{"compound": "GeF4", "space_group": "I-43m", "system": "at 2 GPa", "method": "vdW-DF-cx", "calculated smallest direct gap [eV]": 5.056}